Compound, Case, Theory, Remark, Initial-state ΔBE(O 1s) vs. the O mean in the defect-free film [eV], Initial-state ΔBE(O 1s) vs. the same atom without the defect [eV]
amorphous InGaZnO4, "O atom (bonded to 2 Ga and 1 Zn; 3.42 Å from the defect) at interstitial H (charge +1; as a hydroxyl; nearest metals Ga at 2.6 Å, In at 2.6 Å, Zn at 2.6 Å, Zn at 2.9 Å and Ga at 3.2 Å)", r2SCAN, "not checked against measurements; a learned potential made the glass; includes a lasting rearrangement of the glass; without the cell's charged background, about 0.2 eV higher per unit of positive charge; with the core hole its sign may differ", 0.25, -0.21